Calculations on the band of the Si-O stretch of OH bonded to Si (mixed with the bend of OH bonded to Si; motion of the slab's own bonds; the lower in wavenumber of 2 such; 2 modes per cell) at the reacting site before the step B-O-H* + Hf(NMe2)4 → B-O-Hf(NMe2)3* + HNMe2 (earlier: BCl3 binds at O-H and loses Cl as HCl, then H2O replaces the grafted group's Cl with OH, releasing HCl (twice)) on α-cristobalite SiO2(101) with 4.9 single silanols per nm² (1.6 nm² cell) with PBEsol (remark: such values missed their lab check in r2SCAN+rVV10) yield a mean harmonic wavenumber weighted by IR intensity of 934 cm-1.